DFT results

* clean Mo(110) surface after uptake of 7.2 Cl atoms/nm², removal of one surface atom as MoCl4(g), 0.84 nm² surface cell: r2SCAN+rVV10 (remark: not checked against measurements; an upper bound) ΔE_removal at the most favorable site found, with any ligands drawn from the surface 9.26 eV